1. Pt at the Σ5 (210)[001] symmetric tilt grain boundary in bcc Mo, one solute atom per 0.89 nm²: RPBE (remark: only its sign in r2SCAN was checked against measurements; the fracture surfaces are metastable) Rice-Wang change in the work of separation per solute atom (negative if embrittling) (solute at its most stable site on either fracture surface) -0.74 eV